DFT results

Task: estimate the WC result for Al1 Cu2 Fe1 S4 (I-4, tetragonal).
Answer: magnetic moment per atom 0.53 μB per atom